First-principles data

## TiCoB₃ (111) [Cmcm, orthorhombic], no spin
r²SCAN results
surface energy γ: 2.99 J/m2

## HfTi₂O [Cmmm, orthorhombic]
r²SCAN results
surface energy of the most stable facet and termination: 2.06 J/m2
electron work function for the energetically most favorable surface orientation and termination: 3.75 eV

## HfZr2C2 [C2/c]
r²SCAN results
bulk elastic modulus: 170 GPa

## rock-salt HfN
r²SCAN results
E_form: -1.92 eV per atom
observed: formation enthalpy -369.4 kJ/mol, or -1.914 eV/atom (NaCl type)

## Cu₃Co₉O₁₆ [C222, orthorhombic]
r²SCAN results
E_form: -1.23 eV per atom

## Nb₄W₅ (301) [I4/mmm, tetragonal]
r²SCAN results
vacuum work function: 4.62 eV

## orthorhombic MgGeN₂
r2SCAN+rVV10 results
bulk elastic modulus: 165 GPa

## Sn₂OF₅ [C2/m, monoclinic]
HSE06 results
magnetic moment per atom: 0.00 μB/atom

## chalcopyrite MgGeP₂
HSE06+D3 results
calculated Eg^dir: 2.00 eV
calculated Eg (with SOC): 1.99 eV
calculated density: 3.11 g/cm3
energy relative to competing phases: 27 meV per atom
observed: MgGeP2 (sphalerite, F-43m): band gap 2.0 eV, density 2.92 g/cm³ (298 K, X-ray)

## CaLa₂Sb₂ [P4/mbm, tetragonal]
r²SCAN results
mean formation energy of a set of vacancies: 1.76 eV

## AlZr₄N₃ [P6₃/mmc, hexagonal], Bᵢ center
r²SCAN results
Eb of one added B atom: -0.15 eV
relaxation volume of one B interstitial: -3.5 Å3
ΔM_tot of the cell on adding one B atom: 0.00 μB

## Cu16Hg7RuSi8Te24S8 [Cm]
r2SCAN+rVV10 results
shear elastic modulus: 25 GPa
Young's modulus of elasticity: 65 GPa